First-principles data

With DFT-r2SCAN, we obtain for Al2O3 (R3m) (+1.5% biaxial strain in the (0001) plane, other dimensions held) a wavenumber of the lowest-lying optical phonon at the Brillouin zone centre (negative if imaginary) of 223.8 cm⁻¹.
With SevenNet-l3i5 (machine-learned potential), we obtain for Zr6CP5 (#12) a wavenumber of the lowest-lying optical phonon at the Brillouin zone centre (negative if imaginary) of 80.01 cm⁻¹.
With rigid-ion Morse (force field), we obtain for rutile GeO2 (P42/mnm) (+2.25% biaxial strain in the (110) plane, other dimensions held) a wavenumber of the lowest-lying optical phonon at the Brillouin zone centre (negative if imaginary) of 192.6 cm⁻¹.
In the lab, ZnS (phase not stated) shows an electronic permittivity of 5.105 and a refractive index of 2.356 (298 K). In the lab, ZnS (wurtzite, P63mc) shows a size of the birefringence of 0.004 (single crystal, at 1400 nm). With DFT-PBE, we obtain for 4H-ZnS (P63mc) a wavenumber of the lowest-lying optical phonon at the Brillouin zone centre (negative if imaginary) of 54.30 cm⁻¹, an average electronic part of the relative permittivity of 5.884, a mean long-wavelength refractive index of 2.426 and a double refraction (ne − no) of 0.011.